Relaxed structures from a DFT study of an ordered monolayer of the carboxylic acid C12H24O3 (R-COOH → RCOO* + ½ H2, R = 11-hydroxyundecyl) on bare Al(111)

They can include metastable forms, forms that only their symmetry keeps from distorting, and reference structures, such as a clean host or a free molecule. Many lattices were held, and may come from another functional. Learned potentials proposed many of the starting structures, and made any amorphous part.

A slab (12 Al, 12 C, 23 H and 3 O atoms), relaxed in rev-vdW-DF2 with the first 6 atoms held:
50
Lattice="-4.2304 -2.4424 0 0 -4.8848 0 0 0 42" pbc="T T F"
Al -2.82 -3.257 1
Al 0 -3.257 1
Al -1.41 -0.814 1
Al -1.41 -4.071 3.303
Al -2.82 -1.628 3.303
Al 0 -1.628 3.303
Al -2.788 -4.878 5.697
Al -1.44 -2.432 5.696
Al -0.003 -0.054 5.762
Al -4.228 -5.673 7.913
Al -2.802 -3.244 8.195
Al -1.42 -5.683 8.258
O -3.079 -3.191 10.091
O -1.109 -0.748 10.167
C -4.188 -3.113 10.724
C -4.132 -2.831 12.203
H -0.014 -4.172 12.29
H -1.989 -2.908 12.281
H -0.797 -0.82 12.681
H -2.774 -4.37 12.881
C -2.84 -3.265 12.887
C -2.726 -2.733 14.314
H -2.808 -1.629 14.295
H -0.569 -2.801 14.38
H -3.584 -3.085 14.92
C -1.424 -3.122 15.007
H -1.354 -4.226 15.068
H -1.345 -1.419 16.335
C -1.275 -2.522 16.403
H -3.345 -5.039 16.453
H -2.128 -2.838 17.034
C -4.197 -5.34 17.093
H -4.132 -6.442 17.18
H -4.106 -3.608 18.385
H -1.879 -4.789 18.51
C -4.038 -4.71 18.475
H -0.657 -2.567 19.117
C -2.726 -5.078 19.162
H -2.663 -6.179 19.263
H -2.615 -3.332 20.439
H -0.384 -4.524 20.546
C -2.551 -4.433 20.536
C -1.23 -4.813 21.197
H -3.388 -4.726 21.195
H -1.176 -1.025 21.316
H -1.065 -3.063 22.464
C -1.039 -4.166 22.554
O -3.992 -7.041 23.073
H -1.858 -4.462 23.238
H -3.802 -6.532 23.881

A slab (12 Al, 12 C, 23 H and 3 O atoms), relaxed in rev-vdW-DF2 with the first 6 atoms held:
50
Lattice="-4.2304 -2.4424 0 0 -4.8848 0 0 0 42" pbc="T T F"
Al -2.82 -3.257 1
Al 0 -3.257 1
Al -1.41 -0.814 1
Al -1.41 -4.071 3.303
Al -2.82 -1.628 3.303
Al 0 -1.628 3.303
Al -2.815 -4.915 5.696
Al -0.024 -4.859 5.696
Al -1.362 -2.415 5.771
Al -2.855 -3.267 7.915
Al -1.438 -5.688 8.209
Al -0.015 -3.273 8.265
O -1.355 -1.077 10.106
O -0.227 -3.036 10.173
C -0.883 -2.087 10.732
H -2.092 -2.869 12.244
C -1.197 -2.213 12.201
H -2.221 -5.213 12.294
H -0.387 -2.778 12.692
H -0.576 -5.161 12.931
C -1.494 -0.893 12.904
H -2.959 -6.588 14.271
C -2.038 -5.974 14.319
H -3.047 -4.065 14.413
H -1.319 -1.675 14.924
C -2.348 -4.661 15.033
H -1.423 -4.055 15.107
H -3.87 -5.456 16.349
C -2.947 -4.848 16.426
H -3.955 -2.938 16.497
H -2.25 -5.44 17.05
C -3.267 -3.533 17.13
H -2.343 -2.929 17.215
H -0.578 -1.875 18.43
C -3.884 -3.713 18.516
H -0.663 -4.245 18.57
C -4.208 -7.277 19.209
H -3.197 -4.304 19.151
H -3.284 -6.673 19.293
H -1.522 -5.611 20.515
C -0.598 -5.006 20.595
H -1.597 -3.08 20.629
H -4.145 -3.145 21.24
C -0.919 -3.674 21.268
H -4.223 -5.525 21.384
H -2.506 -4.42 22.538
C -1.563 -3.847 22.63
O -1.823 -2.534 23.174
H -0.892 -4.421 23.299
H -2.398 -2.636 23.954

A slab (12 Al, 12 C, 23 H and 3 O atoms), relaxed in rev-vdW-DF2 with the first 6 atoms held:
50
Lattice="-4.2304 -2.4424 0 0 -4.8848 0 0 0 42" pbc="T T F"
Al -2.82 -3.257 1
Al 0 -3.257 1
Al -1.41 -0.814 1
Al -1.41 -4.071 3.303
Al -2.82 -1.628 3.303
Al 0 -1.628 3.303
Al -2.787 -4.859 5.706
Al -1.44 -2.417 5.702
Al 0 -0.046 5.748
Al -4.225 -5.683 7.899
Al -2.798 -3.204 8.23
Al -1.422 -5.648 8.251
O -3.085 -3.422 10.133
O -1.114 -0.932 10.156
C -4.215 -3.713 10.665
H -0.684 -2.993 11.62
C -0.003 -2.159 11.883
H -3.218 -5.006 12.016
H -1.44 -0.951 12.965
H -3.5 -2.138 13.098
C -0.494 -1.484 13.17
C -3.71 -2.971 13.792
H -2.748 -3.505 13.925
H -0.739 -2.273 13.903
H -0.922 -4.355 15.011
C -4.183 -2.433 15.143
H -2.999 -5.504 15.187
C -3.2 -6.379 15.835
H -0.167 -0.846 15.814
H -2.227 -2.008 15.956
H -0.439 -2.952 17.083
C -3.692 -5.903 17.201
H -2.527 -4.081 17.278
H -3.89 -6.782 17.844
C -2.723 -4.965 17.916
H -1.745 -5.471 18.036
H -4.206 -4 19.158
C -3.229 -4.505 19.283
H -2.07 -2.683 19.372
H -3.429 -5.389 19.918
C -2.27 -3.566 20.01
H -1.293 -4.07 20.139
H -3.766 -2.584 21.237
C -2.799 -3.105 21.369
H -1.593 -1.307 21.432
H -2.995 -3.983 22.014
C -1.845 -2.16 22.084
H -0.9 -2.679 22.336
O -2.425 -1.567 23.26
H -2.668 -2.287 23.872

A slab (28 Al, 24 C, 46 H and 6 O atoms), relaxed in rev-vdW-DF2 with the first 14 atoms held:
104
Lattice="-9.8709 -2.4424 0 0 -4.8848 0 0 0 42" pbc="T T F"
Al -7.051 -5.699 1
Al -4.23 -5.699 1
Al -8.461 -3.257 1
Al -5.641 -3.257 1
Al -2.82 -3.257 1
Al 0 -3.257 1
Al -1.41 -0.814 1
Al -8.461 -6.513 3.303
Al -7.051 -4.071 3.303
Al -4.23 -4.071 3.303
Al -1.41 -4.071 3.303
Al -5.641 -1.628 3.303
Al -2.82 -1.628 3.303
Al 0 -1.628 3.303
Al -8.433 -4.87 5.62
Al -2.821 -4.91 5.63
Al -7.096 -2.425 5.595
Al -4.236 -2.431 5.594
Al -1.412 -2.436 5.617
Al -5.633 -4.926 5.66
Al -0.019 -0.049 5.67
Al -5.691 -3.226 7.814
Al -9.852 -5.666 7.862
Al -2.818 -3.241 7.924
Al -7.066 -5.709 8.157
Al -4.204 -5.742 8.163
Al -8.495 -3.244 8.29
Al -1.433 -0.823 8.277
O -4.501 -5.514 10.045
O -6.761 -5.569 10.052
O -8.778 -3.121 10.218
O -1.168 -0.687 10.178
C -5.636 -5.251 10.579
C -0.047 -0.564 10.789
H -3.895 -3.276 11.456
H -6.422 -3.653 11.66
C -5.673 -4.448 11.845
H -8.81 -5.747 12.094
C -4.339 -3.857 12.286
C -0.097 -0.243 12.265
H -3.624 -4.67 12.508
H -1.09 -4.693 12.47
H -6.114 -5.076 12.639
H -7.873 -2.255 12.616
C -8.848 -6.64 12.747
H -0.058 -1.203 12.818
H -5.215 -2.134 13.241
H -2.692 -1.846 13.289
C -4.533 -2.966 13.509
H -7.859 -4.407 14.052
C -3.244 -2.388 14.083
C -9.031 -6.219 14.208
H -5.056 -3.532 14.304
H -0.138 -3.268 14.325
H -2.584 -3.217 14.407
H -6.945 -5.815 14.615
C -7.92 -5.296 14.711
H -9.081 -7.119 14.851
H -4.124 -5.486 14.921
H -1.619 -0.413 15.222
C -3.515 -1.46 15.265
H -6.904 -3.033 15.931
H -4.14 -1.994 16.008
C -2.257 -0.941 15.957
C -8.089 -4.829 16.158
H -9.06 -4.306 16.266
H -1.659 -1.801 16.319
H -5.991 -4.432 16.509
C -6.96 -3.904 16.615
H -8.14 -5.71 16.829
H -3.141 -4.022 16.761
C -2.568 -4.896 17.129
H -0.646 -3.905 17.148
H -3.236 -5.418 17.841
H -5.92 -1.612 17.779
C -1.32 -4.412 17.865
C -7.105 -3.403 18.053
H -8.07 -2.871 18.165
H -0.756 -0.403 18.243
H -4.998 -3.007 18.355
C -5.964 -2.476 18.473
H -2.18 -2.587 18.643
H -7.155 -4.264 18.746
H -9.559 -4.929 19.031
C -1.627 -3.466 19.028
H -4.884 -5.064 19.594
H -2.306 -3.962 19.748
C -0.361 -2.996 19.747
C -6.082 -1.961 19.908
H -7.042 -6.309 20.03
H -9.672 -6.31 20.137
H -3.964 -1.582 20.182
C -4.922 -5.925 20.287
H -1.219 -1.163 20.521
H -6.12 -2.822 20.603
C -0.656 -2.043 20.89
O -9.268 -4.072 21.463
C -5.028 -5.393 21.703
H -1.287 -2.544 21.653
H -5.987 -4.855 21.837
O -3.912 -4.502 21.928
H -9.44 -3.352 22.097
H -5.003 -1.348 22.426
H -3.996 -4.12 22.82

A slab (28 Al, 24 C, 46 H and 6 O atoms), relaxed in rev-vdW-DF2 with the first 14 atoms held:
104
Lattice="-5.6405 -4.8848 0 1.4101 -7.3272 0 0 0 42" pbc="T T F"
Al -4.23 -10.584 1
Al -2.82 -8.141 1
Al 0 -8.141 1
Al -4.23 -5.699 1
Al -1.41 -5.699 1
Al -2.82 -3.257 1
Al 0 -3.257 1
Al -4.23 -8.956 3.303
Al -1.41 -8.956 3.303
Al -2.82 -6.513 3.303
Al 0 -6.513 3.303
Al -4.23 -4.071 3.303
Al -1.41 -4.071 3.303
Al 0 -1.628 3.303
Al -4.252 -7.375 5.625
Al -5.635 -4.889 5.606
Al -2.81 -4.881 5.624
Al -0.022 -4.893 5.637
Al -1.425 -2.494 5.639
Al -2.796 -9.774 5.66
Al -1.461 -7.325 5.66
Al 0.016 -8.174 7.836
Al -4.242 -5.694 7.891
Al -4.207 -10.599 7.957
Al -1.409 -5.72 8.075
Al -2.857 -8.182 8.155
Al 0 -3.273 8.195
Al -2.823 -3.281 8.374
O -1.461 -6.025 9.975
O -2.617 -7.964 10.056
O -0.192 -3.222 10.104
O -2.446 -3.261 10.288
C -1.897 -7.058 10.596
C -1.268 -3.279 10.794
H 0.599 -7.751 11.551
H 0.312 -6.023 11.719
C -1.458 -7.226 12.023
C 0.055 -7.002 12.159
H -4.66 -8.748 12.303
C -1.125 -3.376 12.298
H -1.764 -8.225 12.369
H -4.998 -7.036 12.466
H -1.999 -6.487 12.645
H -1.493 -4.38 12.586
C 0.302 -3.148 12.802
H -1.839 -2.669 12.756
H -4.432 -4.983 13.246
H -3.443 -10.606 13.385
C 0.509 -7.058 13.612
C -3.656 -11.604 13.816
H 0.298 -8.058 14.037
H -0.106 -6.354 14.207
H -3.066 -8.545 14.283
C 0.453 -3.255 14.322
H -3.473 -6.834 14.404
H 0.161 -4.268 14.66
C -3.758 -7.836 14.777
H -0.248 -2.56 14.823
H -2.56 -4.65 15.095
H -3.008 -2.943 15.197
C -4.693 -4.3 15.296
C -3.242 -3.944 15.61
H -4.917 -5.303 15.71
H -3.949 -10.93 15.842
H -1.386 -8.228 16.108
H -1.83 -6.528 16.233
C -3.513 -7.88 16.286
C -2.064 -7.531 16.638
H -3.762 -8.884 16.679
H -4.198 -7.178 16.798
H -0.829 -4.269 17.013
C -2.97 -3.959 17.113
H -1.308 -2.574 17.119
H -3.205 -4.964 17.513
C -1.544 -3.584 17.508
H -3.677 -3.268 17.611
H 0.398 -7.826 17.824
H -0.101 -6.143 17.97
C -1.729 -7.553 18.131
C -0.275 -7.153 18.39
H -1.919 -8.56 18.546
H -2.407 -6.873 18.683
H -4.807 -8.752 18.938
C -1.32 -3.613 19.021
H 0.32 -2.186 19.078
H -1.539 -4.631 19.398
C 0.097 -3.209 19.432
H -4.776 -4.82 19.463
H -2.058 -2.955 19.517
H -4.003 -10.509 19.611
C 0.138 -7.151 19.862
C -4.071 -11.524 20.041
H 0.032 -8.167 20.282
H -0.557 -6.511 20.439
C 0.314 -3.263 20.942
H -3.444 -8.607 21.334
O -3.995 -7.79 21.331
H 0.05 -4.268 21.325
H -0.367 -2.547 21.44
C -3.608 -11.441 21.488
O -2.614 -10.38 21.565
H -4.574 -5.069 21.82
H 1.184 -6.312 22.155
H -3.572 -3.111 22.427

A slab (28 Al, 24 C, 46 H and 6 O atoms), relaxed in rev-vdW-DF2 with the first 14 atoms held:
104
Lattice="-9.8709 -2.4424 0 0 -4.8848 0 0 0 42" pbc="T T F"
Al -7.051 -5.699 1
Al -4.23 -5.699 1
Al -8.461 -3.257 1
Al -5.641 -3.257 1
Al -2.82 -3.257 1
Al 0 -3.257 1
Al -1.41 -0.814 1
Al -8.461 -6.513 3.303
Al -7.051 -4.071 3.303
Al -4.23 -4.071 3.303
Al -1.41 -4.071 3.303
Al -5.641 -1.628 3.303
Al -2.82 -1.628 3.303
Al 0 -1.628 3.303
Al -8.487 -4.86 5.616
Al -5.627 -4.868 5.623
Al -2.847 -4.916 5.589
Al -7.054 -2.474 5.618
Al -1.403 -2.474 5.588
Al -9.832 -7.305 5.653
Al -4.28 -2.412 5.668
Al -1.426 -0.895 7.849
Al -7.072 -5.681 7.861
Al -2.832 -3.34 7.871
Al -5.645 -3.301 8.141
Al -0.023 -3.272 8.131
Al -4.192 -5.736 8.266
Al -8.475 -3.266 8.281
O -0.06 -3.533 10.025
O -5.543 -3.054 10.035
O -8.748 -3.011 10.198
O -4.359 -1.135 10.17
C -9.466 -6.961 10.699
C -5.052 -2.078 10.697
H -1.193 -1.453 11.768
H -6.539 -3.795 12.062
C -9.856 -7.016 12.153
H -6.187 -6.129 12.237
C -5.377 -1.999 12.167
H -0.714 -3.769 12.312
C -0.582 -1.034 12.59
H -4.516 -1.56 12.701
H -8.966 -6.779 12.767
H -9.641 -4.201 12.772
C -5.843 -3.319 12.775
H -4.98 -4.003 12.872
H -2.29 -5.065 13.588
H -2.564 -2.698 13.617
C -1.451 -0.857 13.839
H -7.623 -5.002 13.886
H -7.396 -2.456 13.996
C -6.545 -3.151 14.121
C -2.012 -2.156 14.411
H -0.871 -0.337 14.627
C -7.066 -4.471 14.684
H -1.178 -2.819 14.711
H -6.214 -5.128 14.945
H -5.873 -2.67 14.856
H -3.802 -1.313 15.294
H -3.956 -3.835 15.461
H -8.848 -3.676 15.606
C -2.939 -1.934 15.608
H -8.987 -6.201 15.661
C -7.982 -4.303 15.894
C -3.445 -3.231 16.235
H -2.409 -1.339 16.377
C -8.486 -5.625 16.464
H -2.58 -3.837 16.565
H -7.453 -3.739 16.686
H -7.623 -6.243 16.782
H -5.251 -2.394 17.092
H -5.423 -4.907 17.243
H -0.457 -2.42 17.3
H -0.533 -4.937 17.434
C -4.391 -3.014 17.416
C -9.453 -5.452 17.635
C -4.907 -4.315 18.024
C -0.062 -4.33 18.232
H -3.878 -2.425 18.2
H -4.048 -4.933 18.347
H -8.968 -4.847 18.424
H -9.062 -2.471 18.585
H -6.715 -3.489 18.89
H -6.881 -6.004 19.03
H -1.902 -3.53 19.051
H -2.057 -1.166 19.092
C -5.852 -4.104 19.208
C -1.053 -4.155 19.383
C -6.354 -5.418 19.804
C -1.581 -0.6 19.914
H -5.336 -3.511 19.987
H -5.497 -6.034 20.131
H -0.567 -3.594 20.203
H -0.743 -1.223 20.276
H -3.424 -4.665 20.697
H -8.174 -4.62 20.665
C -2.595 -5.318 21.029
C -7.291 -5.211 20.978
O -3.091 -1.745 21.379
O -7.696 -6.512 21.458
H -6.784 -4.64 21.78
H -2.126 -4.834 21.908
H -3.787 -1.642 22.054
H -8.337 -6.386 22.18

A slab (16 Al, 12 C, 23 H and 3 O atoms), relaxed in rev-vdW-DF2 with the first 8 atoms held:
54
Lattice="-5.6405 0 0 0 -4.8848 0 0 0 42" pbc="T T F"
Al -2.82 -3.257 1
Al 0 -3.257 1
Al -4.23 -0.814 1
Al -1.41 -0.814 1
Al -4.23 -4.071 3.303
Al -1.41 -4.071 3.303
Al -2.82 -1.628 3.303
Al 0 -1.628 3.303
Al -4.229 -2.398 5.644
Al -1.417 -2.398 5.644
Al -2.825 -0.003 5.667
Al 0 -0.023 5.698
Al -2.83 -3.195 7.932
Al -0.003 -3.209 7.851
Al -4.218 -0.747 8.245
Al -1.437 -0.745 8.18
O -4.537 -0.908 10.14
O -1.155 -0.89 10.074
C -0.046 -1.151 10.657
H -1.82 -3.047 11.508
H -4.956 -2.641 11.949
C -0.088 -1.85 11.992
C -1.456 -2.429 12.351
H -2.19 -1.61 12.461
H -5.374 -1.141 12.765
H -3.193 -4.409 13.166
H -0.69 -4.108 13.479
C -1.407 -3.276 13.62
C -2.767 -3.846 14.022
H -3.469 -3.012 14.22
H -1.003 -2.676 14.459
H -4.548 -0.925 14.9
H -2.036 -0.731 15.033
C -2.694 -4.753 15.251
C -4.055 -0.373 15.726
H -4.712 -4.392 15.944
H -2.203 -4.202 16.077
H -0.182 -2.331 16.543
H -3.32 -2.138 16.741
C -3.982 -1.277 16.957
C -5.355 -1.79 17.39
H -0.38 -0.929 17.595
H -3.508 -0.731 17.796
H -1.529 -3.732 18.107
H -4.658 -3.572 18.41
C -5.326 -2.713 18.61
C -1.084 -3.215 18.976
H -1.75 -2.361 19.199
H -4.873 -2.18 19.468
H -0.427 -0.15 19.942
C -1.093 -4.176 20.149
O -2.452 -4.624 20.34
H -2.458 -0.432 21.025
H -0.718 -3.674 21.064

A slab (16 Al, 12 C, 23 H and 3 O atoms), relaxed in rev-vdW-DF2 with the first 8 atoms held:
54
Lattice="2.8203 4.8848 0 -2.8203 4.8848 0 0 0 42" pbc="T T F"
Al 0 1.628 1
Al -1.41 4.071 1
Al 1.41 4.071 1
Al 0 6.513 1
Al 0 3.257 3.303
Al -1.41 5.699 3.303
Al 1.41 5.699 3.303
Al 0 8.141 3.303
Al -0.005 4.899 5.647
Al -2.813 4.897 5.651
Al -1.408 7.312 5.663
Al 1.408 7.295 5.726
Al 1.417 4.101 7.916
Al -1.407 4.154 7.953
Al 0.021 1.701 8.282
Al -0.01 6.578 8.368
O -0.252 1.555 10.177
O 0.312 6.394 10.259
C 1.468 6.153 10.765
H -2.212 4.48 11.654
H 0.887 4.51 11.925
C 1.526 5.403 12.071
C -2.707 4.993 12.499
H -2.097 5.895 12.696
H 1.014 6.004 12.846
H -0.757 3.229 13.36
H -0.467 8.042 13.48
C 0.104 8.962 13.722
C -1.314 3.696 14.197
H -0.752 4.616 14.454
H 2.376 4.561 14.554
H 0.646 1.902 15.051
H 0.942 6.716 15.145
C -1.316 2.752 15.399
C 0.084 2.373 15.882
H 0.645 3.294 16.138
H 0.943 8.106 16.231
H 2.352 5.389 16.825
H -0.769 5.5 16.756
C 0.077 1.432 17.088
C -1.343 5.959 17.585
H -0.501 1.896 17.91
H -0.801 6.886 17.857
H 0.597 4.131 18.346
H -1.928 4.108 18.55
C -1.336 5.014 18.788
C 0.08 4.604 19.2
H 0.659 5.511 19.461
H -1.837 5.511 19.64
H -0.51 2.747 20.151
C 0.104 3.637 20.375
O 1.419 3.122 20.654
H 2 3.875 20.873
H -0.326 4.115 21.278

A slab (16 Al, 12 C, 23 H and 3 O atoms), relaxed in rev-vdW-DF2 with the first 8 atoms held:
54
Lattice="2.8203 4.8848 0 -2.8203 4.8848 0 0 0 42" pbc="T T F"
Al 0 1.628 1
Al -1.41 4.071 1
Al 1.41 4.071 1
Al 0 6.513 1
Al 0 3.257 3.303
Al -1.41 5.699 3.303
Al 1.41 5.699 3.303
Al 0 8.141 3.303
Al -2.812 4.87 5.646
Al -1.396 7.327 5.65
Al -0.029 4.896 5.732
Al 1.398 7.333 5.665
Al 0.041 1.608 7.914
Al 1.494 4.024 7.955
Al 0.081 6.487 8.293
Al -1.348 4.017 8.361
O -0.186 6.315 10.187
O -1.338 4.375 10.251
C -0.973 5.491 10.77
H 1.396 3.12 11.715
H 0.139 0.899 11.941
C -1.587 5.888 12.087
C -1.241 7.302 12.548
H -1.324 5.127 12.845
H -0.158 7.371 12.764
H -0.314 2.82 13.504
H 1.038 4.969 13.453
C 0.763 2.843 13.768
C 1.127 4.237 14.281
H 0.888 2.107 14.586
H 2.195 4.251 14.579
H -0.801 4.689 15.157
H 0.562 6.817 15.176
C 0.266 4.69 15.46
C 0.635 6.074 15.995
H 0.343 3.947 16.278
H 1.699 6.074 16.307
H -1.299 6.544 16.847
H 0.119 8.64 16.909
C -0.238 6.522 17.168
C 0.152 7.892 17.725
H -0.185 5.765 17.974
H -1.617 2.976 18.073
H 1.023 3.484 18.547
H -0.395 0.712 18.558
C -0.74 8.362 18.875
C 2.467 4.866 19.387
H -2.127 4.858 19.745
H -0.692 7.63 19.704
H 0.508 5.352 20.167
C 1.564 5.352 20.504
O -0.845 1.802 20.866
H 1.635 4.674 21.378
H 1.364 7.024 21.545
